With MEAM (force field), we obtain for the (001) face of CoMn<sub>2</sub> (I4<sub>1</sub>/amd) (d<sub>slab</sub> = 15.6 Å) (remark: not the ground state) a specific surface energy of 1.81 J/m2.
With PET-OMat-S (machine-learned potential), we obtain for the (110) face of CoMnVSi (F-43m) (d<sub>slab</sub> = 4.0 Å) a specific surface energy of 2.19 J/m2.
Calculations on the (010) face of ZnCd<sub>2</sub>S<sub>2</sub>Te (Imm2) (d<sub>slab</sub> = 4.2 Å) with SG4 (remark: doubtful: it includes the strain energy of another functional's geometry) yield a specific surface energy of 0.27 J/m2.
Calculations on the (010) face of AlGaS<sub>2</sub>Se (Cm) (d<sub>slab</sub> = 7.5 Å) with DFT-PBEsol yield a specific surface energy of 0.38 J/m2.
Calculations on the (11-20) face of NiPtCo<sub>4</sub> (P6/mmm) (d<sub>slab</sub> = 8.0 Å) with DFT-PBEsol yield a specific surface energy of 2.32 J/m2.
Calculations on the (001) surface of Ta2NbMo8 (C2/m) (13.7 Å film) with DFT-HSE06 (remark: doubtful: it includes the strain energy of another functional's geometry) yield a specific surface energy of 3.57 J/m2.
With DFT-r2SCAN, we obtain for the (100) face of α-vanadium pentoxide (Pmmn) (d<sub>slab</sub> = 8.8 Å) a specific surface energy of 0.76 J/m2.
Calculations on the (001) face of NiTaB (Cmcm) (d<sub>slab</sub> = 6.1 Å) with SG4 yield a specific surface energy of 3.58 J/m2.
With r²SCAN+rVV10, we obtain for the (100) face of VCoS<sub>3</sub> (P2<sub>1</sub>/m) (d<sub>slab</sub> = 11.6 Å) a specific surface energy of 1.15 J/m2.
With r²SCAN+SOC, we obtain for the (10-10) surface of TiRhAs (P-62m) (5.6 Å film) (remark: doubtful: it includes the strain energy of another functional's geometry) a specific surface energy of 1.96 J/m2.
Calculations on the (11-20) face of barium nitride hydride (Ba<sub>2</sub>NH) (P-3m1) (d<sub>slab</sub> = 3.9 Å) with MS1 yield a specific surface energy of 0.27 J/m2.
Calculations on the (001) face of IrSbP (P2<sub>1</sub>/c) (d<sub>slab</sub> = 11.5 Å) with WC (remark: doubtful: it includes the strain energy of another functional's geometry) yield a specific surface energy of 1.49 J/m2.
Calculations on the (101) face of TiMg (P4/nmm) (d<sub>slab</sub> = 16.4 Å) with DFT-HSE06 (remark: doubtful: it includes the strain energy of another functional's geometry) yield a specific surface energy of 1.43 J/m2.
With DFT-PBEsol, we obtain for a (100)-oriented surface of SnZnAu2Sr (I-4m2, tetragonal) (11.0 Å thin film) a specific surface energy of 0.84 J/m2.
Calculations on the (100) face of AgRh<sub>2</sub>Zr<sub>2</sub> (P4/mbm) (d<sub>slab</sub> = 7.5 Å) with DFT-r2SCAN yield a specific surface energy of 1.95 J/m2.
Calculations on the (11-20) surface of InAl3PAs3 (R3m) (6.1 Å film) with HISS (remark: doubtful: it includes the strain energy of another functional's geometry) yield a specific surface energy of 0.91 J/m2.
Calculations on the (100) face of OsCeSi<sub>3</sub> (I4mm) (d<sub>slab</sub> = 12.5 Å) with DFT-PBEsol yield a specific surface energy of 1.69 J/m2.
With PET-OMAD-S (machine-learned potential), we obtain for the (010) face of PtY<sub>2</sub>Si (Amm2) (d<sub>slab</sub> = 9.9 Å) a specific surface energy of 1.33 J/m2.
Calculations on the (010) surface of LaScC (Pmmn) (4.6 Å film) with PET-OMat-S (machine-learned potential) yield a specific surface energy of 0.61 J/m2.
Calculations on the (100) face of Pd<sub>2</sub>BaGeAs (I4/mmm) (d<sub>slab</sub> = 6.6 Å) with DFT-HSE06 (remark: doubtful: it includes the strain energy of another functional's geometry) yield a specific surface energy of 0.93 J/m2.
Calculations on the (110) face of Fe<sub>3</sub>RuTi<sub>4</sub> (P4/mmm) (d<sub>slab</sub> = 6.3 Å) with r²SCAN+rVV10 (remark: doubtful) yield a specific surface energy of 2.79 J/m2.
With DFT-PBEsol, we obtain for the (010) surface of Ga3AlBAs5 (Cm) (3.9 Å film) a specific surface energy of 0.57 J/m2.
Calculations on the (110) face of GaZn<sub>4</sub>Pt<sub>5</sub> (P4/mmm) (d<sub>slab</sub> = 8.0 Å) with DFT-r2SCAN yield a specific surface energy of 1.63 J/m2.
Calculations on the (11-20) face of InAg<sub>2</sub>Au (P-3m1) (d<sub>slab</sub> = 9.1 Å) with HSEsol (remark: doubtful: it includes the strain energy of another functional's geometry) yield a specific surface energy of 0.74 J/m2.
With SevenNet-l3i5+D3(BJ) (machine-learned potential), we obtain for the (11-20) surface of Sr2CN2F2 (P-3m1) (8.0 Å film) a specific surface energy of 0.69 J/m2.
With DFT-PBEsol, we obtain for the (010) surface of K2AgVS4 (Fddd) (6.4 Å film) a specific surface energy of 0.21 J/m2.
With r²SCAN+SOC, we obtain for the (100) face of ZnHfMg (P4/nmm) (d<sub>slab</sub> = 9.6 Å) (remark: doubtful: it includes the strain energy of another functional's geometry) a specific surface energy of 1.46 J/m2.
With DFT-HSE06, we obtain for the (11-20) face of GaTi<sub>2</sub>C (R3m) (d<sub>slab</sub> = 6.1 Å) (remark: doubtful: it includes the strain energy of another functional's geometry) a specific surface energy of 2.51 J/m2.
Calculations on the (101) face of AuIr<sub>2</sub>Si<sub>2</sub> (I4/mmm) (d<sub>slab</sub> = 6.9 Å) with DFT-PBEsol yield a specific surface energy of 2.18 J/m2.
Calculations on the (110) face of Sn<sub>2</sub>ZnAg<sub>6</sub> (Immm) (d<sub>slab</sub> = 5.7 Å) with PET-OMat-S (machine-learned potential) yield a specific surface energy of 0.34 J/m2.
With HSEsol, we obtain for the (100) face of In<sub>3</sub>Se<sub>2</sub> (Fdd2) (d<sub>slab</sub> = 12.1 Å) (remark: doubtful: it includes the strain energy of another functional's geometry) a specific surface energy of 0.24 J/m2.
With HSE12+SOC, we obtain for the (110) face of GaZn<sub>2</sub>Hf<sub>2</sub> (Cmmm) (d<sub>slab</sub> = 12.0 Å) (remark: doubtful: it includes the strain energy of another functional's geometry) a specific surface energy of 2.14 J/m2.